tin monophosphide (space group P-3m1), substitutional bismuth impurity at the tin site, 1-in-18 replacement | PBE | ΔE_sub: 0.56 eV
Mg4GeSiO8 (space group P3m1), substitutional lithium impurity at the magnesium site (site 2 of 2), 1-in-8 replacement | PET-OMat-S (machine-learned potential) | ΔE_sub: 3.77 eV
Sc3InN4 (space group Cmmm), Hg substituting for In, 1 in 4 | LDA | ΔE_sub: 3.22 eV
W3MoS8 (space group P-6m2), Sb substituting for S (site 2 of 4), 1 in 24 | r2SCAN+D3(BJ) | ΔE_sub: 3.07 eV
WGeSi (space group Cm), Ga substituting for Ge (site 2 of 5), 1 in 15 | r2SCAN | ΔE_sub: -0.38 eV
Cd4SSe3 (space group P3m1), Te substituting for Se (site 2 of 3), 1 in 12 | r2SCAN | ΔE_sub: 0.54 eV
Cd3Zn3S5Te (space group P3m1), Al substituting for Zn (site 1 of 3), 1 in 9 | optB86b-vdW (remark: doubtful: it includes the strain energy of another functional's geometry) | ΔE_sub: 0.32 eV
Pb3ZrTi2O9 (space group Pm), substitutional niobium impurity at the titanium site (5-fold site), 1-in-4 replacement | PET-OMat-S+D3(BJ) (machine-learned potential) | ΔE_sub: 1.54 eV
cubic lithium bismuthide, substitutional calcium impurity at the lithium site (next to 4 Bi and 4 Li), 1-in-24 replacement | PBE+D3(BJ) (remark: doubtful: it includes the strain energy of another functional's geometry) | ΔE_sub: 0.85 eV
W3GeSi5 (space group Fmm2), substitutional vanadium impurity at the tungsten site (next to 1 Ge and 9 Si), 1-in-9 replacement | r2SCAN | ΔE_sub: -0.39 eV
InGa4N5 (space group I-4), substitutional phosphorus impurity at the nitrogen site (next to 4 Ga), 1-in-15 replacement | r2SCAN | ΔE_sub: 1.53 eV
Nb2W2S5Se3 (space group P3m1), substitutional bromine impurity at the selenium site (site 2 of 3), 1-in-9 replacement | r2SCAN (remark: doubtful: it includes the strain energy of another functional's geometry) | ΔE_sub: -0.57 eV
cristobalite-like boron phosphate, substitutional arsenic impurity at the phosphorus site, 1-in-5 replacement | PBEsol | ΔE_sub: 3.88 eV
niobium phosphide (space group Imm2), substitutional selenium impurity at the phosphorus site (site 1 of 2), biaxial ε∥ = +0.75% on (100), doping level 1/18 | PET-OMat-S (machine-learned potential) | ΔE_sub: 0.50 eV
MgGePb2N4 (space group I-4), substitutional silver impurity at the germanium site, 1-in-4 replacement | PET-OMat-S (machine-learned potential) | ΔE_sub: 3.42 eV
K2TaNbO6 (space group Fm-3m), substitutional barium impurity at the potassium site, 1-in-8 replacement | PBEsol (remark: doubtful: two programs disagree under PBEsol) | ΔE_sub: -2.48 eV
Ga6AsSb5 (space group Cm), substitutional silicon impurity at the gallium site (site 6 of 6), 1-in-18 replacement | PBEsol (remark: doubtful) | ΔE_sub: 1.02 eV
TaNb3N4 (space group P-6m2), Sn substituting for Nb, 1 in 9 | PBE (remark: doubtful: it includes the strain energy of another functional's geometry) | ΔE_sub: 5.46 eV
WVS2Se2 (space group P3m1), substitutional nitrogen impurity at the sulfur site (next to 3 W), 1-in-8 replacement | PET-OMat-S (machine-learned potential) (remark: doubtful: it includes the strain energy of another functional's geometry) | ΔE_sub: 1.74 eV
Zr2InC MAX phase, substitutional aluminum impurity at the indium site, 1-in-8 replacement | LDA (remark: doubtful: it includes the strain energy of another functional's geometry) | ΔE_sub: 0.37 eV
RuCoNi2Si8 (space group Cmmm), substitutional copper impurity at the nickel site, 1-in-4 replacement | PBE | ΔE_sub: 1.40 eV
K2NiF4-type Rb2MgF4 (space group I4/mmm), substitutional gold impurity at the magnesium site, 1-in-5 replacement | RPBE (remark: doubtful: it includes the strain energy of another functional's geometry) | ΔE_sub: 8.19 eV
GaAlNAs (space group R3m), Sn substituting for Al, 1 in 7 | PBE (remark: doubtful: it includes the strain energy of another functional's geometry) | ΔE_sub: 0.56 eV
WMoS2Se2 (space group P3m1), substitutional iodine impurity at the selenium site (next to 3 Mo), 1-in-8 replacement | MACE-MPA-0+D3(BJ) (machine-learned potential) | ΔE_sub: 0.84 eV